Computed values

## Li₂ZnBr₂I₂ (#1)
GLLB-SC results
hole effective mass m_h* harmonically averaged over directions: 1.335 m₀

## COS (carbonyl sulphide) (#160), +2% biaxial strain in the (10-10) plane
HSE06+D3 results
remark: doubtful
hole effective mass m_h* harmonically averaged over directions: 4.123 m₀

## B-tantalum(V) oxide (#15), -4.5% uniaxial strain along [100]
HSE06 results
remark: doubtful
hole effective mass m_h* harmonically averaged over directions: 3.552 m₀

## Pb₃STe₂ (#71), +3% biaxial strain in the (010) plane
PBEsol results
hole effective mass m_h* harmonically averaged over directions: 0.128 m₀
E(ε) − E(0): 21.00 meV/atom
average in-plane stress (σ_xx + σ_yy)/2 (tensile > 0): 3.368 GPa